Computed values

Calculations on the point defect Na$_{Al}$ in cubic AlAs with DD-RSH-CAM yield a (+/0) defect level above the top of the valence band of 0.48 eV, a donor ionization energy (+/0) of 1.76 eV, an acceptor ionization energy (0/−) of 0.74 eV, a (0/−) defect level below the bottom of the conduction band of 1.50 eV, a (−/2−) defect level above the top of the valence band of 1.09 eV and a (−/2−) defect level below the bottom of the conduction band of 1.14 eV. With r2SCAN meta-GGA, we obtain for the S$_{Si}$–Cl$_{i}$ complex in diamond cubic Si (space group Fd$\bar{3}$m) (net magnetization 0 μB (q = +1), 1 μB (q = 0)) (remark: it has rearranged away from the named sites; this method missed its lab check) a (+/0) defect level above the top of the valence band of 0.65 eV and a donor ionization energy (+/0) of 0.12 eV. With G0W0@r2SCAN + r2SCAN+rVV10 relaxation energies, we obtain for the point defect Zn$_{Ge}$ in cristobalite-like GeSe$_2$ (space group I$\bar{4}$2d) (remark: not converged with the cell's size; not checked against measurements) a (0/2−) defect level above the top of the valence band of 1.11 eV. With DD-r2SCAN, we obtain for the point defect Hg$_{Hf}$ in m-HfO$_2$ (most stable geometry for each charge state) (remark: not checked against measurements) an acceptor ionization energy (0/−) of 1.65 eV, a shift per unit pressure of the (0/-1) defect level measured from the valence band edge, E$_T$ − E$_V$ of -5 meV/GPa and a pressure dependence of the (0/-1) level depth below E$_C$, d(E$_C$ − E$_T$)/dP of 13 meV/GPa. With r2SCAN meta-GGA, we obtain for the point defect W$_{Zr}$ in monoclinic ZrO$_2$ (net magnetization 2 μB (q = 0), 3 μB (q = -1)) (remark: this method missed its lab check) an acceptor ionization energy (0/−) of 4.14 eV and a (0/−) defect level below the bottom of the conduction band of 0.01 eV. With HSE06 hybrid DFT, we obtain for the point defect Fe$_{i}$ in 4H-SiC (space group P6$_3$mc) (net spin moment: 2 μB for charge +2, 3 μB for charge +1, metastable defect configuration for charge +2) (remark: a lower electronic state was found) a (2+/+) defect level above the top of the valence band of 0.31 eV and a (2+/+) defect level below the bottom of the conduction band of 2.83 eV. Calculations on the point defect Tc$_{Al}$ in w-AlN (most stable geometry for each charge state) with DD-r2SCAN (remark: not checked against measurements) yield a (2+/+) defect level above the top of the valence band of 2.36 eV, a shift per unit pressure of the (+2/+1) defect level measured from the valence band edge, E$_T$ − E$_V$ of -4 meV/GPa and a pressure dependence of the (+2/+1) level depth below E$_C$, d(E$_C$ − E$_T$)/dP of 47 meV/GPa. With HSEsol, we obtain for the point defect Ag$_{Ga}$ in alpha-GaN (most stable geometry for each charge state) (remark: not checked against measurements) a (−/2−) defect level above the top of the valence band of 1.91 eV, a shift per unit pressure of the (-1/-2) defect level measured from the valence band edge, E$_T$ − E$_V$ of 10 meV/GPa and a pressure dependence of the (-1/-2) level depth below E$_C$, d(E$_C$ − E$_T$)/dP of 27 meV/GPa.